The recoil ejection of F from the surface of Si(100)-(2×1), with one H on each dimer atom, then modified (added HF: 2.5 per nm²) (kick along the outward normal to the F atom, which has 1 F-Si bond to the surface and is outermost, 1.18 nm² cell at 0 K) was studied in r2SCAN molecular dynamics (remark: not checked against measurements; may be off, as the trajectory didn't conserve energy well), where its outward kinetic energy left to the F3Si once it has escaped (estimated after a recoil of 5.077 eV) equals 0.12 eV.